Simulation summary

Formula	Symmetry	System	Method	Remark	Highest zone-center phonon [cm-1]
Li2MgZrO4	I-4m2	+1.6% uniaxial strain along [001], other dimensions held	r2SCAN meta-GGA	without LO-TO splitting	540
rhombohedral Al2GaIn2P5	R3m	-	PET-MAD-S 1.6+D3(BJ) (machine-learned potential)	without LO-TO splitting	462
Ti3Co3Ge2Si	P-6	-	SevenNet-l3i5 (machine-learned potential)	without LO-TO splitting	371
orthorhombic PdAg2O2	Immm	at a pressure of 4 GPa	GGA-PBE	without LO-TO splitting	458
rhombohedral GaBSb2	R3m	-	PET-OMAD-S (machine-learned potential)	without LO-TO splitting	544
trigonal Al2Ga4P3As3	P3m1	-	PET-OMat-S+D3(BJ) (machine-learned potential)	without LO-TO splitting	451
GeBi2SeTe3	Imm2	-	SevenNet-0 (machine-learned potential)	without LO-TO splitting	181
CsAgP2S6	Imm2	-	PET-OMat-S+D3(BJ) (machine-learned potential)	doubtful: it relaxed to a cell whose proportions differ from the given one's by over 8%; without LO-TO splitting	615
trigonal Nb2W	P-3m1	under biaxial strain of -0.5% in the (0001) plane	PET-OMAD-S (machine-learned potential)	without LO-TO splitting	192
tetragonal ordered In0.5Ga0.5N	P-4m2	uniaxial strain ∥ [001]: +4.5%, transverse dimensions constant	GFN1-xTB (tight binding)	without LO-TO splitting	418
monoclinic NiMo2TiGe8	Pm	-	SevenNet-l3i5 (machine-learned potential)	without LO-TO splitting	249
tetragonal AlRuLa2O6	P4/mmm	-	MACE-MPA-0 (machine-learned potential)	without LO-TO splitting	735
Al4P2AsSb	R3m	-	PET-OMat-S (machine-learned potential)	without LO-TO splitting	422
tetragonal ordered Sn0.0625Ge0.0625Si0.875	P-42m	-	PET-OMat-S (machine-learned potential)	without LO-TO splitting	486
rhombohedral LiAuI2	R3m	-	PET-OMat-S (machine-learned potential)	without LO-TO splitting	254
cubic PbSnBa2O6	Fm-3m	under biaxial strain of +1% in the (001) plane	PET-MAD-S 1.6+D3(BJ) (machine-learned potential)	without LO-TO splitting	716
tetragonal ZnPdTi2	P4/mmm	under biaxial strain of +1% in the (001) plane	MACE-MPA-0 (machine-learned potential)	without LO-TO splitting	207
rhombohedral CuIr	R-3m	-	GGA-PBEsol	without LO-TO splitting	266
B2 AlCo	-	at a pressure of 6 GPa	CHGNet 0.3.0 (machine-learned potential)	without LO-TO splitting	247
B1 BiLa	-	-	PET-MAD-S 1.6 (machine-learned potential)	without LO-TO splitting	91
cubic Fe2ReSi	Fm-3m	-	SevenNet-0 (machine-learned potential)	without LO-TO splitting	233
orthorhombic WVO5	Pmm2	-	PET-OMat-S (machine-learned potential)	without LO-TO splitting	701
cubic TaBaSbO6	F-43m	-	GGA-PBEsol	without LO-TO splitting	884
rhombohedral Li2GeMoS6	R-3	-	PET-MAD-S 1.6 (machine-learned potential)	without LO-TO splitting	390